Crystal; Symmetry; Functional; Result; measured
GaSn5; Cmmm; r²SCAN; bandgap calculated with spin–orbit coupling (SOC) 0.00 eV; -
LiNpCl5; C2/c; r2SCAN+U; "avg. Bader vol. (Li) 3.8 Å³; avg. Bader vol. (Np) 18.6 Å³; avg. Bader vol. (Cl) 35.6 Å³"; -
CaMgAg2Ga2; P-3m1; r²SCAN; "unscreened Drude ħω_p 5.82 eV; lowest unscreened intraband plasma energy over electric-field directions 3.77 eV; energy of the lowest plasmon mode 11.37 eV; plasmonic quality factor −ε1/ε2 at 633 nm 0.70; solar absorptance at zero transmittance 33 %; visible transmittance T_vis at a film thickness of 10 nm 34 %"; -
spinel MgGa2O4; Fd-3m; r²SCAN; "single-crystal elastic constant C11 253 GPa; single-crystal elastic constant C12 153 GPa; single-crystal elastic constant C44 122 GPa"; C11 = 280.2 GPa (spinel, single crystal, 295 K, resonant ultrasound spectroscopy), C12 = 148 GPa (spinel, single crystal, 295 K, resonant ultrasound spectroscopy), C44 = 129.9 GPa (spinel, single crystal, 295 K, resonant ultrasound spectroscopy)
C5H6N2O2; Ibam; HSE; "computed direct band gap 4.48 eV; bandgap calculated with spin–orbit coupling (SOC) 4.46 eV"; -
Ca3Ce2ZrP6; C2/m; r2SCAN shifted to the HSE06 gap; "computed energy difference ΔE (absorption onset minus band gap) 0.67 eV; photon energy hν at the 10 per micron onset of direct absorption 1.47 eV; α_dir(589 nm) 60 per μm; ideal solar cell efficiency η (thickness L = 0.5 μm, direct absorption) 13.3 %"; -
Sr3AgO4; P4/mmm; r²SCAN; "shear modulus 51.3 GPa; elastic modulus (E) 130 GPa; lateral contraction ratio ν 0.27; ρ_calc 5.60 g/cm^3; K 94.5 GPa; universal anisotropy index (5G_V/GR + KV/KR − 6) 0.18"; -
NaCrPo2; P-3m1; HSE; computed band gap in one spin channel 2.27 eV; -
CaCo2B6; Immm; r²SCAN; "plasma frequency ωp 1.78 eV; Fermi-surface rms average of vF 2.42 ×10⁵ m/s; λ × ρ0 42.2 ×10⁻¹⁶ Ω m²; minimum plasma frequency 1.42 eV; largest intraband plasma frequency 2.09 eV; ρλ along the most favorable axis 35.0 ×10⁻¹⁶ Ω m²"; -
Sr2Pt6SiB; R-3m; r²SCAN; "Sr-site Vzz 0.81 ×10²¹ V/m²; strontium electric field gradient (EFG) asymmetry parameter 0.00; magnitude of CQ(Sr) 6.00 MHz; position of the highest-frequency peak in the strontium NQR spectrum 1.00 MHz; Si-site Vzz -4.99 ×10²¹ V/m²; silicon electric field gradient (EFG) asymmetry parameter 0.00"; -
L21 DyAu2In; -; r²SCAN; Fermi-level DOS including spin-orbit effects 0.37 per eV per atom; -
Mn3Cr(PO4)6; R3; r2SCAN+U; V/N 11.9 Å3/atom; -